Simulation summary

The reaction O-H* + HfCpCl3 → O-HfCl3* + CpH (HfCpCl3 = trichloro(cyclopentadienyl)hafnium) on methylated amorphous SiO2 (a model of SiOCH), with 2.8 Si-CH3 and 1.4 OH per nm² (1.45 nm² cell, gas at 10 Pa) was studied in transition-state theory on ωB97M-V//r2SCAN+rVV10 (remark: r2SCAN+rVV10 missed its lab check on sticking probabilities; one patch of a glass that a learned potential made; the slab may have a lower form; with estimated vibrations), where its log10 of the net rate per site in s⁻¹ at 150 °C, ignoring competing reactions equals -8.0, its log10 of the net rate per site in s⁻¹ at 250 °C, ignoring competing reactions equals -6.9, its log10 of the net rate per site in s⁻¹ at 350 °C, ignoring competing reactions equals -6.1 and its log10 of the net rate per site in s⁻¹ at 450 °C, ignoring competing reactions equals -5.5.
The reaction N-H* + MoO2Cl2 → N-MoO2Cl* + HCl at a full inhibitor layer of hexafluoroacetylacetone (enol) (bound by Hhfac + NH2* → C5HO2F6* + NH3; 1.7 per nm²), less one molecule per cell, on NH2/NH-terminated amorphous Si3N4 (4.3 NH2/nm², 4.3 NH/nm²) (supercell area 1.16 nm², p_gas = 10 Pa) was studied in transition-state theory on optB88-vdW//r2SCAN+rVV10 (remark: not checked against measurements; from a constrained structure, not a true saddle; its edge-sharing tetrahedra may be unusually reactive; one patch of a glass that a learned potential made; the slab has a lower form; with estimated vibrations), where its log10 of the net rate per site in s⁻¹ at 250 °C, ignoring competing reactions equals 0.4, its log10 of the net rate per site in s⁻¹ at 400 °C, ignoring competing reactions equals 0.2 and its log10 of the net rate per site in s⁻¹ at 550 °C, ignoring competing reactions equals 0.2.
Within transition-state theory on r2SCAN+rVV10, the reaction Hf(NO3)4 → HfN4O12* (with its ring open) at a full inhibitor layer of (dimethylamino)trimethylsilane (bound by SiMe3(NMe2) → SiC5H14N* + ½ H2; 1.9 per nm²), less one molecule per cell, on clean Ru(0001) (supercell area 1.57 nm², p_gas = 10 Pa) (remark: not checked against measurements; an upper limit; other bonds change too; with estimated vibrations) is found to have a log10 of the net rate per site in s⁻¹ at 150 °C, ignoring competing reactions of 4.1, a log10 of the net rate per site in s⁻¹ at 250 °C, ignoring competing reactions of 4.0 and a log10 of the net rate per site in s⁻¹ at 350 °C, ignoring competing reactions of 4.0.
Within transition-state theory on r2SCAN+rVV10, the reaction Ru(EtCp)2 → Ru(EtCp)* + EtCp* (Ru(EtCp)2 = bis(ethylcyclopentadienyl)ruthenium) at a full inhibitor layer of 3-hexyne (bound by hexyne → C6H9* + ½ H2; 3.4 per nm²) on clean W(110) (supercell area 1.48 nm², p_gas = 10 Pa) (remark: not checked against measurements; from a constrained structure, not a true saddle; its electronic state is in doubt; the final products' energy is unknown; with estimated vibrations) is found to have a log10 of the net rate per site in s⁻¹ at 150 °C, ignoring competing reactions of -99.4, a log10 of the net rate per site in s⁻¹ at 250 °C, ignoring competing reactions of -80.8 and a log10 of the net rate per site in s⁻¹ at 350 °C, ignoring competing reactions of -68.1.